When Na3As (β) is measured, the bulk modulus is 35.4 GPa. At the DFT-r2SCAN level, Na₃As (sodium arsenide) (Fm-3m) shows a band-gap shift per unit pressure of 148 meV/GPa, a computed hydrostatic deformation potential of the gap (dE_g/dlnV) of -4.08 eV, a computed change in the smallest direct energy gap per unit volumetric strain of -4.08 eV and a bulk modulus of 27.5 GPa.
At the DFT-r2SCAN level, ZnH₂Se₂O₈ (P2₁/c) shows an electron mass parallel to the b-axis of 0.51 m0, a conduction-band effective mass at 12° from the a axis of 0.53 m0 and a me* (12° from c*) of 0.62 m0.
According to DFT-r2SCAN, MnCoAs₂ (Pmc2₁) has a bulk modulus B of 88 GPa.
At the DFT-r2SCAN level, cubic Laves phase LaPt₂ shows a modulus of rigidity (G) of 63.8 GPa, an E of 168 GPa, a Poisson ratio (ν) of 0.32, a volumetric mass density of 14.7 g cm⁻³, a bulk modulus of 156 GPa and a Ranganathan–Ostoja-Starzewski anisotropy index of 0.20.
According to r2SCAN+rVV10, KTlBeCl₄ (P2₁/m) has a hole effective mass along the b axis of 1.0 m0, a valence-band hole effective mass at an angle of 14° to the reciprocal axis c* of 1.2 m0 and an effective mass of holes at 14° to the a-axis of 7.3 m0.
According to DFT-r2SCAN, HfAs2O7 (P21/c) has a NN As–O separation of 1.66 Å and a NN Hf–O separation of 2.04 Å.
According to DFT-r2SCAN, NbV₂Ga₃ (Cmmm) has a net magnetization of 0.00 μB/atom.
According to DFT-r2SCAN, SrAu9In2 (R-3m) has a colour parameter L* of 80, a CIELAB a* (+ red, − green) of 2, a b* of -1 and a C* value in CIELAB color space of 2.
At the r2SCAN+U+rVV10 level, C₃H₇NNiO₇ (P2₁2₁2₁) shows a C 2p electron count per atom (filled states) of 2.0, a centre of gravity of the occupied C 2p states with respect to the top of the valence band of -6.28 eV, an O 2p electron count per atom (filled states) of 4.7 and a centre of gravity of the occupied O 2p states with respect to the top of the valence band of -3.65 eV.
At the r2SCAN+rVV10 level, CsCl-type cesium iodide (Pm-3m) shows an energy offset between the first and second valence bands of 0.00 eV.
According to DFT-r2SCAN, KSr(BH4)3 (Pna21) has a bulk modulus B of 14 GPa.
At the DFT-r2SCAN level, ThNi₂B₂C (I4/mmm) shows a real part of the relative permittivity at 633 nm of 2.3 and an imaginary permittivity ε″ at 633 nm of 22.
At the DFT-r2SCAN level, TaVGaC (P63mc) shows a real part of the relative permittivity at 633 nm of 8.4 and an imaginary permittivity ε″ at 633 nm of 16.
According to r2SCAN with spin–orbit coupling, Rb2BaCdAs2 (Pmc21) has a SOC-induced valence-band spin splitting of 79 meV, a spin-splitting coefficient αVB of 0.75 eV Å, a magnitude of the conduction-band spin splitting of 0.00 meV and a linear spin-splitting coefficient of the conduction band of 0.11 eV Å.
According to DFT-r2SCAN, Ca₂Ni₂Rh (Immm) has a cell volume per atom of 18.3 Å³/atom.
At the DFT-r2SCAN level, VCrRu (Amm2) shows a saturation magnetic polarisation Js of 0.31 T and a spin polarisation at the Fermi level of 70 %.
In the lab, Fe3(PO4)2·4H2O (P21/c) shows a refractive index of 1.675 (ludlamite, at 589 nm, single tabulated value). At the r2SCAN+U shifted to the HSE06 gap level, ludlamite (Fe₃(PO₄)₂·4H₂O) shows a refractive index at 589 nm for light polarized almost perpendicular to the bc plane of 1.67, a n (E ∥ b, λ = 589 nm) of 1.68 and a principal index of refraction at λ = 589 nm with vibration direction 7° from c of 1.70.
According to DFT-r2SCAN, SrAg9Zn2 (I41/amd) has an average QTAIM charge of Sr of 1.46 e, an average QTAIM charge of Ag of -0.22 e and an average QTAIM charge of Zn of 0.25 e.
At the DFT-HSE06 level, PbFe₂(P₂O₇)₂ (P-1) shows a computed minimum direct energy gap of 3.80 eV and a computed band gap with SOC of 3.71 eV.
At the DFT-r2SCAN level, Hf₃Au₄ (I4/mmm) shows a DOS at the Fermi level of 0.35 per eV per atom.
According to DFT-r2SCAN, NiRuP₄ (P2/m) has an interband part of Im ε(ω) at a photon energy of 3 eV of 21 and an interband part of Im ε(ω) at a photon energy of 5 eV of 13.
At the r2SCAN+rVV10 shifted to the HSE06 gap level, Cs₄HBr₂F (P2/m) shows a zero-frequency electronic refractive index of 1.64, an optical dielectric constant of 2.70, a n(589 nm) of 1.67, a zero-frequency electronic birefringence Δn(0) of 0.018, a 589 nm birefringence of 0.020 and a constringence of 33.
According to DFT-r2SCAN, Hf₂CoRh (P4/mmm) has an on-site magnetic moment m_Hf of -0.05 μ_B, an on-site magnetic moment m_Co of 1.60 μ_B and an on-site magnetic moment m_Rh of 0.22 μ_B.
According to DFT-r2SCAN, ScZr12Zn3 (P4/mmm) has an average QTAIM charge of Sc of 1.14 e, an average QTAIM charge of Zr of 0.24 e and an average QTAIM charge of Zn of -1.36 e.